Computed values

RPBE gives Cr impurity at the bcc Mo Σ7 (321)[-111] symmetric tilt GB (area per solute atom of 0.93 nm²) (remark: the same calculation in r2SCAN missed its lab check) a segregation energy at the preferred site with respect to the substitutional position in bulk Mo (negative = exothermic) of -0.49 eV.
RPBE gives interfacial Bi in the Mo(110)/N-TiN(111) coincidence interface (N-terminated TiN) (Γ = 1/0.98 atoms/nm², 14:13 interface supercell, twisted by 0.8°, TiN lattice strained 0.2% and -2.7%) (remark: not checked against measurements; an idealized interface, with no sites tried inside the TiN) a segregation energy at the preferred site with respect to the substitutional position in bulk Mo (negative = exothermic) of -0.60 eV.
PBEsol predicts that interfacial S in the Mo(110)/N-TaN(0001) coincidence interface (N-terminated TaN, WC structure type) (Γ = 1/1.05 atoms/nm², 15:14 interface supercell, twisted by 0.4°, TaN lattice strained 1.4% and -0.7%) (remark: not checked against measurements; an idealized interface, with no sites tried inside the TaN) has a segregation energy at the preferred site with respect to the substitutional position in bulk Mo (negative = exothermic) of -0.43 eV.
r2SCAN predicts that ruthenium at the Mo(110)//bcc Ta(110) coincidence interphase boundary (substitution at the most compressed Mo site, one solute atom every 0.63 nm², surface cells coinciding 9:8, rotation angle 19.5°, Ta strained 1.1%/1.1%) (remark: not checked against measurements; an idealized interface, with no sites tried inside the Ta; an atom of the conductor has entered the other material) has a ΔE<sub>seg</sub> (bulk Mo substitutional reference, negative = exothermic segregation) of -0.02 eV.